β-Si3N4(0001) with 6.0 NH2/nm² and 6.0 NH/nm², band of the N-C stretch of CH2 bonded to C and N (mixed with the N-C stretch of CH3 bonded to N; rock of CH3 bonded to C; 2 modes per cell) at the reacting site after the step N-H* + Hf(NEtMe)4 → N-Hf(NEtMe)3* + HNEtMe, 1.5 nm² cell / r²SCAN+rVV10 (remark: not checked against measurements; the product may have lower forms) / surface-normal component of the infrared intensity per cell 11 km/mol
(2×1)-reconstructed Si(100) surface with each dimer atom capped by a single H, band of the N-C stretch of CH2 bonded to C and N (mixed with the rock of CH3 bonded to C; C-C stretch of CH3 bonded to C; the lower in wavenumber of 2 such; one mode per cell) at the reacting site after the step Si-H* + Hf(NEtMe)4 → Si-Hf(NEtMe)3* + HNEtMe, 1.2 nm² cell / PBEsol (remark: not checked against measurements; the product may have lower forms; rough, from few k-points) / IIR per cell (in-plane, x + y) 53 km/mol